{"formula": "Nb3Mo2Ru", "sg": "Cmmm, #65", "xc": "PBEsol", "DOS within ~0.4 eV of EF [states/eV per atom]": 0.584, "GH [GPa]": 97.19, "polycrystalline Young's modulus (Hill) [GPa]": 257.0, "Poisson's ratio (Hill)": 0.322, "aggregate compressional wave velocity VP [km s⁻¹]": 6.126, "aggregate shear-wave velocity VS [km s⁻¹]": 3.137}
{"formula": "Nb3Te", "sg": "Pm-3n", "case": "Li substituting for Nb, 1 in 24", "xc": "PBEsol", "DOS within ~0.4 eV of EF [states/eV per atom]": 0.553}
{"formula": "Rh2NiSn", "sg": "Fm-3m", "case": "Ag substituting for Rh, 1 in 16", "xc": "AM05", "DOS within ~0.4 eV of EF [states/eV per atom]": 1.300, "net spin magnetization integrated over the cell [μ_B]": 5.835, "largest local spin magnetic moment μ_spin [μ_B]": 0.492}
{"formula": "WTiMo2S8", "sg": "Imm2, #44", "case": "neutral S on the Mo site, 24-site supercell", "xc": "r2SCAN+D3(BJ)", "DOS within ~0.4 eV of EF [states/eV per atom]": 0.366}
{"formula": "LiSr3Ru2O9", "sg": "P-3, #147", "case": "neutral Sr vacancy (site 1 of 2), 45-site supercell", "xc": "PBEsol", "DOS within ~0.4 eV of EF [states/eV per atom]": 0.525}
{"formula": "Mg2Ni3B", "sg": "R-3m, #166", "case": "Au dopant on a Ni site, 1/12 substitution", "xc": "HSE06", "DOS within ~0.4 eV of EF [states/eV per atom]": 0.287}
{"formula": "LaTiPO", "sg": "P4/nmm, #129", "case": "S dopant on a P site, 1/8 substitution", "xc": "HSE06", "DOS within ~0.4 eV of EF [states/eV per atom]": 0.305}
{"formula": "NbVNi6", "sg": "Pmm2, #25", "xc": "PBEsol", "DOS within ~0.4 eV of EF [states/eV per atom]": 0.777}
{"formula": "ordered Co2WSi0.5Ge1.5", "sg": "Amm2, #38", "xc": "r2SCAN", "DOS within ~0.4 eV of EF [states/eV per atom]": 0.686, "GH [GPa]": 52.95, "polycrystalline Young's modulus (Hill) [GPa]": 146.3, "Poisson's ratio (Hill)": 0.382, "aggregate compressional wave velocity VP [km s⁻¹]": 5.057, "aggregate shear-wave velocity VS [km s⁻¹]": 2.210}
{"formula": "RuSn2", "sg": "I4/mcm", "xc": "LDA", "DOS within ~0.4 eV of EF [states/eV per atom]": 0.686}
{"formula": "Hf2CoCu3Al2", "sg": "P3m1, #156", "case": "neutral Hf vacancy (8-fold site), 32-site supercell", "xc": "optB88-vdW", "DOS within ~0.4 eV of EF [states/eV per atom]": 0.559}
{"formula": "UNi2P2", "sg": "I4/mmm, #139", "xc": "HISS", "DOS within ~0.4 eV of EF [states/eV per atom]": 0.307, "spin polarization ratio near the Fermi energy [%]": 18.44, "largest local spin magnetic moment μ_spin [μ_B]": 2.019}
{"formula": "WTlOBr4", "sg": "P-1, #2", "case": "S dopant on an O site, 1/4 substitution", "xc": "r2SCAN+rVV10", "DOS within ~0.4 eV of EF [states/eV per atom]": 0.457}
{"formula": "Hf2CrN3", "sg": "P-3m1, #164", "case": "Al dopant on a Cr site, 1/8 substitution", "xc": "r2SCAN", "DOS within ~0.4 eV of EF [states/eV per atom]": 0.273, "spin polarization ratio near the Fermi energy [%]": -21.71, "net spin magnetization integrated over the cell [μ_B]": 14.17, "largest local spin magnetic moment μ_spin [μ_B]": 2.186}
{"formula": "1T-TaS2", "sg": "P-3m1, #164", "case": "Cr dopant on a Ta site, Cr doping level: 11.1%", "xc": "MS-B86bl", "DOS within ~0.4 eV of EF [states/eV per atom]": 0.408, "spin polarization ratio near the Fermi energy [%]": -4.65, "net spin magnetization integrated over the cell [μ_B]": 2.424, "largest local spin magnetic moment μ_spin [μ_B]": 2.645}
{"formula": "TiNb5C3", "sg": "R3", "xc": "r2SCAN+D3(BJ)+SOC", "DOS within ~0.4 eV of EF [states/eV per atom]": 0.546}
{"formula": "VMnIr2", "sg": "P4/mmm", "xc": "optB88-vdW", "remark": "doubtful", "DOS within ~0.4 eV of EF [states/eV per atom]": 0.883, "spin polarization ratio near the Fermi energy [%]": -32.07, "largest local spin magnetic moment μ_spin [μ_B]": 2.406}
{"formula": "ordered Hf0.75Zr0.25S1.75Te0.25", "sg": "Pm, #6", "case": "neutral S self-interstitial, 24-site supercell", "xc": "HSE06+D3(BJ)", "remark": "doubtful: the average over energy may be far from the value at the Fermi level itself, and can even change the other way", "DOS within ~0.4 eV of EF [states/eV per atom]": 0.049}
{"formula": "AlB2-type ZrB2", "sg": "P6/mmm, #191", "case": "Rh dopant on a Zr site, 1/8 substitution", "xc": "r2SCAN", "DOS within ~0.4 eV of EF [states/eV per atom]": 0.219}
{"formula": "AcMnOTe2", "sg": "C2/m, #12", "case": "neutral interstitial Ar atom, 30-site supercell", "xc": "r2SCAN+rVV10", "remark": "not the ground state", "DOS within ~0.4 eV of EF [states/eV per atom]": 0.211, "spin polarization ratio near the Fermi energy [%]": 49.19, "net spin magnetization integrated over the cell [μ_B]": 24.62, "largest local spin magnetic moment μ_spin [μ_B]": 4.098}
{"formula": "La4Sn3", "sg": "I-43d", "case": "neutral Sn vacancy, 28-atom cell", "xc": "HSE06", "DOS within ~0.4 eV of EF [states/eV per atom]": 0.671}
{"formula": "L12 TiIr3", "sg": "Pm-3m", "xc": "TM", "DOS within ~0.4 eV of EF [states/eV per atom]": 0.706}
{"formula": "ScAu5", "sg": "P-62m, #189", "case": "Cu dopant on an Au site (next to 10 Au and 2 Sc), 1/30 substitution", "xc": "HSE06", "DOS within ~0.4 eV of EF [states/eV per atom]": 0.413}
{"formula": "NbW3S2Se6", "sg": "Imm2, #44", "xc": "GFN1-xTB (tight binding)", "DOS within ~0.4 eV of EF [states/eV per atom]": 0.438}